Simulation summary

DFT (r2SCAN) gives hexagonal Hf4GaAlC2 (P-6m2, #187) (remark: metallic, and in good metals electrons carry most of the heat) a bulk modulus divided by modulus of rigidity of 1.31, a P-wave velocity VP of 5.30 km s⁻¹, a sound velocity vT (shear mode) of 3.26 km s⁻¹, a mean acoustic wave velocity of 3.60 km s⁻¹, a Debye temperature TD of 422 K and an amorphous limit of the lattice thermal conductivity of 1.0 W/m·K.
r2SCAN+U gives tetragonal Rb3MnF7 (P4/mbm, #127) a bulk modulus divided by modulus of rigidity of 2.21, a P-wave velocity VP of 3.53 km s⁻¹, a sound velocity vT (shear mode) of 1.87 km s⁻¹, a mean acoustic wave velocity of 2.09 km s⁻¹, a Debye temperature TD of 242 K and an amorphous limit of the lattice thermal conductivity of 0.61 W/m·K.